In the lab, SiO2 (phase not stated) shows a band gap of 9.0 eV (300 K). According to HSE12s, hexagonal SiO2 (space group P6222) has a computed electronic band gap of 7.86 eV.